Calculated properties

CuZnGaSe3 (Cm, #8), (010)-oriented surface, 4.0 Å film by MS1 => electron affinity 3.38 eV
HfVAl2 (P4/mmm, #123) by r2SCAN => a-axis lattice constant 3.971 angstrom, c-axis length 4.153 angstrom
KNaEuNbO5 (P4/nmm, #129), Sn_{Nb}, 1 in 4 by r2SCAN => total magnetic moment per cell 23 Bohr magnetons, highest spin magnetic moment among all atomic sites 6.030 Bohr magnetons
AmCl3 (P63/m, #176), (0001)-oriented surface, 6.2 Å film by PBEsol => average nearest-neighbour interatomic distance 2.698 angstrom, slab thickness between the outermost nuclei 4.521 angstrom, shortest interatomic distance 2.652 angstrom
Au4Ag4Sn (I4/mmm) by r2SCAN => D(E) averaged from about 0.4 eV below to about 0.4 eV above EF 0.269 states/eV per atom
Ta8Pd (I4/mmm, #139), (100)-oriented surface, 19.3 Å film by LDA => workfunction 3.51 eV
Sc2In3AlN6 (P2/m), P substituting for N (next to 2 Al, 3 In and 1 Sc), 1 in 12 by r2SCAN => substitutional energy 2.32 eV
RbScTl2I6 (R3, #146), Pb_{Tl} (site 1 of 2), 1 in 6 by LDA => computed largest eigenvalue gap in the neighborhood of the Fermi level 2.160 eV, computed electronic gap between occupied and empty levels 0.000 eV
TiHfTaSe6 (P3m1), neutral H interstitial, 36-atom cell by r2SCAN => D(E) averaged from about 0.4 eV below to about 0.4 eV above EF 0.383 states/eV per atom
Y8SiSe3S4 (R-3m, #166), I_{Se}, 1 in 6 by HSE06 => D(E) averaged from about 0.4 eV below to about 0.4 eV above EF 0.306 states/eV per atom
MoRu3Ni2 (Amm2, #38), (010)-oriented surface, 4.0 Å film by PBEsol => E_surf 3.13 J/m²
rutile VO2 (P42/mnm, #136), Pb_{V}, 1 in 8 by LDA (remark: doubtful: it includes the strain energy of another functional's geometry) => substitutional energy 5.43 eV
Ti2Hf3C3N2 (R3m, #160), V_{C}^× (site 3 of 3), 40-atom cell by BEEF-vdW => D(E) averaged from about 0.4 eV below to about 0.4 eV above EF 0.292 states/eV per atom
K2SCl6 (C2/m), (001) surface, 11.1 Å film by HSE06 => computed direct gap Eg,dir 3.184 eV
Y2C, (11-20)-cut slab, about 7 Å thick by r²SCAN+SOC => workfunction 2.78 eV
Ta5Ga2C3 (R-3m, #166) by r²SCAN+SOC => D(E) averaged from about 0.4 eV below to about 0.4 eV above EF 0.259 states/eV per atom
ZrMoS2Te2 (P3m1, #156), V_{S}^× (next to 3 Zr), 24-atom cell, from the pure elements by r2SCAN (remark: doubtful: it includes the strain energy of another functional's geometry) => defect formation energy 3.25 eV
Th3P4-type U3Sb4, Ta_{U}, 1 in 12 by MS-PBEl (remark: doubtful: the cell isn't fully relaxed) => total magnetic moment per cell 24.5 Bohr magnetons, highest spin magnetic moment among all atomic sites 2.207 Bohr magnetons
HfZr2S2Te3Se (Cm, #8) by HSE12s (remark: doubtful: it includes the strain energy of another functional's geometry) => energy of mixing ΔE_mix (reference states: HfZr2S2Se4 and HfZr2S2Te4, both in space group Cm) 2.908 meV/atom
GdMnO3 (Pnma, #62), (001)-oriented surface, 10.6 Å film by HSE12 (remark: not the ground state) => total magnetic moment per atom 2.20 μB/atom
Zn4Te3Se (R-3m) by PET-MAD-S 1.6+D3(BJ) (machine-learned potential) => elastic tensor component C44 9.36 GPa, maximum zone-centre phonon frequency ω_max of the modelled cell 210.0 cm-1, energy of mixing ΔE_mix (reference states: ZnTe and ZnSe, both in space group R-3m) 7.786 meV/atom, isotropic Poisson ratio (VRH) 0.254
TiTa2Ge3Si3 (C2, #5), (001)-oriented surface, 6.7 Å film by LDA => D(E) averaged from about 0.2 eV below to about 0.2 eV above EF 0.935 states/eV per atom
V2FeNiSn2 (I-42d, #122) by r2SCAN (remark: without LO-TO splitting) => highest Γ-point phonon frequency 291 cm-1
SrHSBr (P63mc, #186), (11-20)-oriented surface, 4.7 Å film by PBEsol => electron affinity 2.67 eV